Computed values

Ru2CuAl (P4/mmm, no. 123) by r2SCAN → electronic density of states near the Fermi level (within about 0.2 eV) 0.758 states/eV per atom, intraband plasma frequency ω_p (isotropic average) 5.870 eV, intraband plasma frequency ω_p (E ∥ ab) 5.847 eV, bare c-axis plasma frequency ω_p,c 5.916 eV, bulk resistivity × MFP, directional mean 7.235 10⁻¹⁶ Ω m², basal-plane resistivity scaling figure of merit (ρ_0λ) 7.123 10⁻¹⁶ Ω m²
NbRu3 (I4/mmm) by optB88-vdW → electronic density of states near the Fermi level (within about 0.2 eV) 1.101 states/eV per atom, Fermi velocity averaged over the Fermi surface 4.386 10⁵ m/s
ordered InZr0.5Ti0.5 (P4mm, no. 99) by HSE06 → electronic density of states near the Fermi level (within about 0.2 eV) 0.546 states/eV per atom, Fermi velocity averaged over the Fermi surface 4.501 10⁵ m/s
IrCuAl3 (I4mm, no. 107) by rev-vdW-DF2 → electronic density of states near the Fermi level (within about 0.2 eV) 0.351 states/eV per atom
Ca2NiPd (Fm-3m) by LDA → electronic density of states near the Fermi level (within about 0.2 eV) 0.403 states/eV per atom, Fermi velocity averaged over the Fermi surface 4.213 10⁵ m/s, Hill-averaged shear modulus G_H 21.26 GPa, Young's modulus (Voigt–Reuss–Hill average) 57.73 GPa, elastic tensor component C11 83.18 GPa, elastic tensor component C12 59.96 GPa
Ru2AgGa4 (I4/mmm, no. 139) by r2SCAN → electronic density of states near the Fermi level (within about 0.2 eV) 0.410 states/eV per atom
LaAg3Ga (I4mm, no. 107) by r2SCAN+SOC → electronic density of states near the Fermi level (within about 0.2 eV) 0.660 states/eV per atom
NiSi2 (Fm-3m) by PBEsol → electronic density of states near the Fermi level (within about 0.2 eV) 0.295 states/eV per atom, Fermi velocity averaged over the Fermi surface 6.591 10⁵ m/s
SrCo2Pb2 (I4/mmm), on the lattice of SrCo2Sn2 by HSE06 → electronic density of states near the Fermi level (within about 0.2 eV) 0.244 states/eV per atom
NbPtSi2 (P4/nmm, no. 129), on the lattice of NbNiSi2 by r2SCAN → electronic density of states near the Fermi level (within about 0.2 eV) 0.428 states/eV per atom
SrPbCu2O2Te2 (P3m1, no. 156) by HSEsol+SOC → electronic density of states near the Fermi level (within about 0.2 eV) 0.361 states/eV per atom
Pd2CuSn4 (R-3m), +0.8% biaxial strain in the (10-10) plane by r2SCAN → electronic density of states near the Fermi level (within about 0.2 eV) 0.356 states/eV per atom, E(ε) − E(0) 0.912 meV/atom, half-trace of the in-plane stress tensor (compression negative) 0.892 GPa